First-principles data

Ga substituting for Ca in Ca2Ru2O7 (I41/amd) (1 in 8) was studied in MACE-MPA-0 (machine-learned potential), where its substitutional energy equals 1.69 eV. Within rVV10, Al substituting for Sn (next to 4 S and 2 Se) in Hf2Sn2S7Se (Pm) (1 in 4) is found to have a substitutional energy of -0.86 eV. Within PBEsol, Sn on the Zn site (14-fold site) in tetragonal NbCu<sub>2</sub>Zn<sub>3</sub> (P4/mmm, no. 123) (1 in every 12 substituted) is found to have a substitutional energy of 0.48 eV. N on the Se site in 2H-niobium diselenide (P6<sub>3</sub>/mmc, no. 194) (1 in every 16 substituted) was studied in HSE06+D3(BJ), where its substitutional energy equals 1.32 eV.